LAK on r²SCAN geometries predicts that an O atom (bonded to 1 In, 1 Ga and 1 Zn at 1.78 to 2.13 Å) in reduced-density amorphous InGaZnO₄ (ρ = 4.75 g cm⁻³) (pristine structure from quench run 6) (remark: such values missed their lab check; a learned potential made the glass) has a ¹⁷O QCC (C_Q) of 4.95 MHz.

DFT-r2SCAN predicts that an O atom (bonded to 2 In and 1 Ga; to 3 In and 1 Ga without the defect; 3.92 Å from the defect) at an O vacancy (charge +2; the missing O was bonded to 4 In; nearest metals In at 2.1 Å, In at 2.2 Å, In at 2.5 Å, In at 2.7 Å and Ga at 3.7 Å) in amorphous In-Ga-O with In:Ga = 1:1 (remark: such values missed their lab check; a learned potential made the glass) has a ¹⁷O QCC (C_Q) of 3.64 MHz and a quadrupolar asymmetry of 0.77.

LAK on r²SCAN geometries predicts that an O atom (bonded to 3 Ga; 3.75 Å from the defect) at an O vacancy holding two H (charge 0; as two H on metals; the missing O was bonded to 2 Ga and 1 Zn; nearest metals Ga at 1.7 Å, Zn at 2.0 Å, Ga at 2.0 Å, Ga at 3.1 Å and In at 3.4 Å) in amorphous indium gallium zinc oxide with an atomic ratio of In:Ga:Zn = 1:3:2 (remark: such values missed their lab check; a learned potential made the glass) has a ¹⁷O QCC (C_Q) of 6.08 MHz.

LAK on r²SCAN geometries predicts that an O atom (bonded to 2 In and 1 Ga; 3.91 Å from the defect) at interstitial H (charge -1; as a hydroxyl; nearest metals In at 2.6 Å, In at 2.6 Å, Ga at 2.6 Å, In at 3.0 Å and In at 3.1 Å) in amorphous indium gallium zinc oxide with an atomic ratio of In:Ga:Zn = 2:1:1 (remark: such values missed their lab check; a learned potential made the glass; it may ionize in a larger cell; metals trap two of the electrons, and in HSE06 such forms are almost never as stable as charge +1; includes a lasting rearrangement of the glass) has a ¹⁷O QCC (C_Q) of 4.36 MHz.

HSE06 on r²SCAN geometries predicts that an O atom (bonded to 2 Ga and 1 Zn; 3.82 Å from the defect) at interstitial H (charge -1; as a hydroxyl; nearest metals Zn at 2.3 Å, Ga at 2.3 Å, Ga at 2.5 Å, Ga at 3.2 Å and Zn at 3.3 Å) in amorphous Ga-Zn-O with Ga:Zn = 1:1 (remark: such values missed their lab check; a learned potential made the glass; it may ionize in a larger cell; metals trap two of the electrons, and in HSE06 such forms are almost never as stable as charge +1; includes a lasting rearrangement of the glass) has a ¹⁷O QCC (C_Q) of 4.43 MHz.

r²SCAN with semicore states predicts that an O atom (bonded to 2 In and 1 Zn at 1.92 to 2.12 Å) in amorphous In-Ga-Zn oxide (In:Ga:Zn = 4:2:3) (defect-free, quenched sample 6) (remark: such values missed their lab check; a learned potential made the glass) has a ¹⁷O QCC (C_Q) of 5.37 MHz.

LAK on r²SCAN geometries gives an O atom (bonded to 2 In and 1 Zn; 3.46 Å from the defect) at interstitial H (charge -1; as a hydroxyl; nearest metals Zn at 2.2 Å, In at 2.4 Å, In at 2.6 Å, In at 2.7 Å and Ga at 3.0 Å) in amorphous indium gallium zinc oxide with an atomic ratio of In:Ga:Zn = 3:1:2 (remark: such values missed their lab check; a learned potential made the glass; metals trap two of the electrons, and in HSE06 such forms are almost never as stable as charge +1) a ¹⁷O QCC (C_Q) of 4.29 MHz.